Calculated properties

ZnSiPAs (space group I212121) was studied in PBEsol, where its calculated VBM–CBM gap equals 1.02 eV.
ScZrSi2As2 (space group P4mm) was studied in r²SCAN, where its calculated VBM–CBM gap equals 0.00 eV.